Calculated properties

Calculations on indium zinc vanadium fluoride (InZnVF6) (P312) with PET-OMat-S (machine-learned potential) yield an arithmetic mean of the Voigt and Reuss shear moduli of 12.09 GPa, an E_Hill of 32.30 GPa, a C11 of 67.38 GPa, a C12 of 39.68 GPa, a C13 of 20.04 GPa and a C33 of 32.95 GPa.
Calculations on barium vanadium tin fluoride (BaVSn2F8) (P-1) with SevenNet-l3i5 (machine-learned potential) yield an arithmetic mean of the Voigt and Reuss shear moduli of 13.34 GPa, an E_Hill of 33.81 GPa, a Poisson's ratio (Voigt–Reuss–Hill average) of 0.267, a longitudinal sound velocity vl (polycrystalline) of 3.021 km s⁻¹, a vt (polycrystal) of 1.702 km s⁻¹ and a Debye temperature ΘD from the average sound velocity of 217.7 K.